{"compound": "FeHf₅Rh₄", "space_group": "P4/mmm, #123", "method": "r²SCAN", "D(EF) with spin-orbit interaction [per eV per atom]": 0.67, "binding energy per atom relative to free atoms (SOC included) [eV per atom]": 6.33}